DFT results

DFT-r2SCAN run on Al2O3 (R-3c), Ru migration by the interstitial mechanism, corundum, charge +1, unpaired electrons: 1 finished: barrier to migration along the (0 0 1) plane = 2.81 eV, upper limit on E_mig for 3D diffusion = 2.85 eV